First-principles data

| compound | space group | functional | result |
|---|---|---|---|
| CaInAl | P-6m2 | r2SCAN | In 5s PDOS per atom integrated over occupied states 1.2; mean energy of the filled indium 5s states measured from the Fermi level -6.29 eV; In 5p PDOS per atom integrated over occupied states 2.6; mean energy of the filled indium 5p states measured from the Fermi level -2.65 eV; Al 3p PDOS per atom integrated over occupied states 2.5; mean energy of the filled aluminum 3p states measured from the Fermi level -2.60 eV |
| orthorhombic Fe4CoIr5 | Pmmm | r2SCAN | Fe 3d PDOS per atom integrated over occupied states 6.5; mean energy of the filled iron 3d states measured from the Fermi level -3.74 eV; Co 3d PDOS per atom integrated over occupied states 7.6; mean energy of the filled cobalt 3d states measured from the Fermi level -3.15 eV; Ir 5d PDOS per atom integrated over occupied states 8.1; mean energy of the filled iridium 5d states measured from the Fermi level -3.32 eV |
| tetragonal La2Zn4GaGe3 | P-4m2 | r2SCAN | Ga 4s PDOS per atom integrated over occupied states 1.4; mean energy of the filled gallium 4s states measured from the Fermi level -6.53 eV; Ga 4p PDOS per atom integrated over occupied states 2.5; mean energy of the filled gallium 4p states measured from the Fermi level -3.33 eV; Ge 4s PDOS per atom integrated over occupied states 1.5; mean energy of the filled germanium 4s states measured from the Fermi level -9.20 eV |
| Tb2PtAl6Si4 | R-3m | r2SCAN | Si 3p PDOS per atom integrated over occupied states 3.2; mean energy of the filled silicon 3p states measured from the Fermi level -3.30 eV |
| orthorhombic Rb2PdSb2 | Cmcm | r²SCAN+rVV10 | Rb 4p PDOS per atom integrated over occupied states 6.0; centre of gravity of the occupied Rb 4p states with respect to the top of the valence band -11.84 eV; Pd 4d PDOS per atom integrated over occupied states 9.4; centre of gravity of the occupied Pd 4d states with respect to the top of the valence band -2.14 eV; Sb 5s PDOS per atom integrated over occupied states 1.7; centre of gravity of the occupied Sb 5s states with respect to the top of the valence band -8.57 eV |
| monoclinic C9H14N2O2 | P2_1 | r²SCAN+rVV10 | N 2p PDOS per atom integrated over occupied states 3.6; centre of gravity of the occupied N 2p states with respect to the top of the valence band -5.02 eV |
| TaW3Mo8 | Immm | r2SCAN | Ta 5d PDOS per atom integrated over occupied states 3.9; mean energy of the filled tantalum 5d states measured from the Fermi level -2.73 eV; W 5d PDOS per atom integrated over occupied states 4.8; mean energy of the filled tungsten 5d states measured from the Fermi level -3.02 eV; Mo 4d PDOS per atom integrated over occupied states 5.2; mean energy of the filled molybdenum 4d states measured from the Fermi level -2.91 eV |
| Li2PbPuCl8 | P-1 | r²SCAN+U | Cl 3p PDOS per atom integrated over occupied states 5.4; centre of gravity of the occupied Cl 3p states with respect to the top of the valence band -1.79 eV |
| hexagonal Ba4Al3Ge5 | P-6m2 | r2SCAN | Ba 5p PDOS per atom integrated over occupied states 6.0; mean energy of the filled barium 5p states measured from the Fermi level -13.81 eV; Al 3p PDOS per atom integrated over occupied states 2.4; mean energy of the filled aluminum 3p states measured from the Fermi level -3.11 eV; Ge 4s PDOS per atom integrated over occupied states 1.4; mean energy of the filled germanium 4s states measured from the Fermi level -8.82 eV |
| GdCu3Mn4O12 | Im-3 | r²SCAN+U | Gd 5d PDOS per atom integrated over occupied states 1.1; mean energy of the filled gadolinium 5d states measured from the Fermi level -4.36 eV; Gd 4f PDOS per atom integrated over occupied states 7.1; mean energy of the filled gadolinium 4f states measured from the Fermi level -3.79 eV; Cu 3d PDOS per atom integrated over occupied states 9.2; mean energy of the filled copper 3d states measured from the Fermi level -4.25 eV |
| tetragonal PbAu2Cl8 | I422 | r²SCAN+rVV10 | Pb 6s PDOS per atom integrated over occupied states 2.0; centre of gravity of the occupied Pb 6s states with respect to the top of the valence band -5.97 eV; Pb 6p PDOS per atom integrated over occupied states 1.2; Au 5d PDOS per atom integrated over occupied states 9.0; centre of gravity of the occupied Au 5d states with respect to the top of the valence band -3.67 eV; Cl 3p PDOS per atom integrated over occupied states 5.4 |
| orthorhombic CaScF5 | Immm | r2SCAN | Sc 3d PDOS per atom integrated over occupied states 1.0; centre of gravity of the occupied Sc 3d states with respect to the top of the valence band -2.05 eV; F 2p PDOS per atom integrated over occupied states 5.7; centre of gravity of the occupied F 2p states with respect to the top of the valence band -1.24 eV |